Calculated properties

With PET-OMat-S (machine-learned potential), we obtain for HfC (hafnium carbide) (P6_3/mmc, No. 194) an atomic volume of 14.9 A^3/atom.

With PET-OMat-S (machine-learned potential), we obtain for HfN6Zr5 (P-6m2, No. 187) ((10-10) biaxial strain, ε = +1%) an elastic strain energy of 3.506 meV per atom and an average in-plane stress (tensile positive) of 4.708 GPa.

In experiments on GeO2 (phase not stated), the density is 4.228 g/cm³ (298 K). With PBEsol, we obtain for beta-quartz GeO2 (P6222) a calculated density of 3.521 g/cm^3, a nearest-neighbor distance averaged over all atoms of 1.738 Å, an a-axis length of 5.382 Å, a length of lattice vector c of 5.901 Å and an average of the 4 shortest interatomic distances from the Ge site of 1.738 Å.

Calculations on InAlSb2 (Cm) (+1.5% biaxial strain in the (010) plane) with optB88-vdW (remark: doubtful: the gap is so narrow that the bands may be inverted) yield an electron effective mass of 0.03 m0.

Calculations on Cd2SeTe (R-3m, No. 166) with PBE yield an atomic volume of 26.3 A^3/atom.

Calculations on HfNiRu2Si4 (Pm, No. 6) (+0.5% uniaxial deformation along [001]) with r2SCAN yield an a-axis length of 6.011 Å, a b lattice parameter of 3.071 Å, a length of lattice vector c of 6.219 Å, a calculated density of 7.983 g/cm^3, a nearest-neighbor distance averaged over all atoms of 2.357 Å and a shortest Ru–neighbor distance in the first coordination shell of 2.436 Å.

With r2SCAN, we obtain for Ag3Al4 (I4/mmm, No. 139) a calculated density of 6.234 g/cm^3, a nearest-neighbor distance averaged over all atoms of 2.812 Å, an a-axis length of 2.869 Å, a length of lattice vector c of 27.93 Å and a d_avg (Al site to first-shell neighbours) of 2.873 Å.

With GFN1-xTB (tight binding), we obtain for WMo2S6 (Cm) (+3% biaxial strain in the (001) plane, other dimensions held) a hole effective mass (harmonic mean over directions) of 0.888 m0, an elastic strain energy of 19.36 meV per atom and an average in-plane stress (tensile positive) of 5.628 GPa.

With PBEsol, we obtain for KRuMnAs2 (I-4m2) a calculated density of 5.612 g/cm^3, a nearest-neighbor distance averaged over all atoms of 2.607 Å, an a-axis length of 3.843 Å, a length of lattice vector c of 13.82 Å and an average of the 4 shortest interatomic distances from the Ru site of 2.417 Å.

With PBEsol, we obtain for N6Nb5Ta (Cm, No. 8) ((001) biaxial strain, ε = +1.5%) an average DOS within approximately ±0.4 eV of the Fermi level of 0.213 states/eV per atom.

With PBEsol, we obtain for WMoCrN3 (R32) a magnetic moment of 0.21 μB/atom.

Calculations on MoNb (Cmmm, No. 65) with r2SCAN yield a density of states at the Fermi energy of 0.585 states/eV per atom, a ⟨v_F⟩ of 8.134 10⁵ m/s, a shear modulus (VRH average) of 70.38 GPa, a Hill-averaged Young's modulus of 191.2 GPa, a ν (Hill average) of 0.358 and an aggregate compressional wave velocity V_P of 5.812 km/s.

When O4TiZr (Pbcn) is measured, the formation enthalpy is -2024.1 kJ/mol (298 K). Calculations on O4TiZr (P2_1/m, No. 11) with r2SCAN (remark: doubtful: it includes the strain energy of another functional's geometry) yield an E_form of -3.52 eV atom⁻¹.

Calculations on Se5Te (C2, No. 5) (1.5 GPa) with PBE yield a lowest zone-center optical phonon frequency (negative if imaginary) of 49.03 cm⁻¹.

Calculations on Pb3ZnSe4 (P3m1) with PBE yield an electron effective mass of 0.45 m0.

Calculations on CaO6PbTi2 (Pmm2, No. 25) with PBE yield a B_0 of 71 GPa.

Calculations on CaHgSTe (P4/mmm, No. 123) (1.5 GPa) with PBE (remark: doubtful: the average over energy may be far from the value at the Fermi level itself, and can even change the other way) yield an average DOS within approximately ±0.2 eV of the Fermi level of 0.175 states/eV per atom.

With PBEsol, we obtain for CoFe2MnNi12 (R-3m, No. 166) an average DOS within approximately ±0.4 eV of the Fermi level of 1.022 states/eV per atom, a spin polarization near the Fermi level of -50.27 % and a maximum site-projected spin moment of 3.051 μ_B.

Calculations on a sheet of Mn2AsPO6 with r2SCAN+rVV10 (remark: not the ground state) yield a maximum site-projected spin moment of 4.497 μ_B.

Calculations on a free-standing 2D crystal of Bi2PbTe4 with PBE yield a mean 2D Young's modulus of 68.88 N/m.

Calculations on AsGa4PSb2 (Pm, No. 6) with PBE yield a lowest zone-center optical phonon frequency (negative if imaginary) of 49.37 cm⁻¹.

Calculations on HfO6Pb2Ti (P4mm, No. 99) with PBEsol (remark: doubtful) yield an electron effective mass of 0.48 m0.

Calculations on La3AlC (Pm-3m) (-1.5% biaxial strain in the (001) plane) with PBE+D3(BJ) yield an elastic strain energy of 4.855 meV per atom and an average in-plane stress (tensile positive) of -1.963 GPa.

With PBEsol, we obtain for Fe2PdPt (Pmmm, No. 47) (remark: doubtful) a ⟨v_F⟩ of 4.167 10⁵ m/s.